Benchmark for PbO2 (Pnma)

Bulk modulus. Calculations give 52.5 GPa with r²SCAN+rVV10 and 111 GPa with r2SCAN meta-GGA. Experiment gives 225 GPa (PbCl2 type).